Computed values

Within PBEsol on HSE06 geometries, the yttrium–titanium complex (YHf–TiHf) in orthorhombic HfO2 [Pca21] (charge 0, spin 1/2, about C1 symmetry, nucleus: Ti with 7 O at 1.88 to 2.29 Å, part of the defect, 2.15 Å from the atom with the most spin) (remark: not checked against measurements; a lower, rearranged state exists; the electron may be partly the host's own; the sign means little, as η is near 1) is found to have a ⁴⁷Ti quadrupolar coupling constant of 32.1 MHz.
Within DD-PBE0 on HSE06 geometries, Co on Ti's site in tetragonal SrTiO3 [I4/mcm] (charge -1, spin 2, about C1 symmetry, nucleus: Ti with 6 O at 1.84 to 2.04 Å, 3.87 Å from the atom with the most spin, mean of 3 alike) (remark: not checked against measurements; the ground state is unsure; some of the distortion may be the host's own) is found to have a ⁴⁷Ti quadrupolar coupling constant of -10.5 MHz.
The fluorine–fluorine complex (FO–FO) in rutile (TiO2) (charge 0, spin 1, about C2 symmetry, nucleus: Ti with 6 O at 2.00 to 2.03 Å, with the most spin, mean of 2 alike) was studied in DD-PBE0 on HSE06 geometries (remark: not checked against measurements), where its ⁴⁷Ti quadrupolar coupling constant equals 26.3 MHz.
The titanium–gallium complex (TiZr–GaZr) in baddeleyite (ZrO2) (charge 0, spin 1/2, about C1 symmetry, nucleus: Ti with 7 O at 1.85 to 2.48 Å, part of the defect, 1.96 Å from the atom with the most spin) was studied in r²SCAN on HSE06 geometries (remark: not checked against measurements; a lower, rearranged state exists), where its ⁴⁷Ti quadrupolar coupling constant equals 24.4 MHz.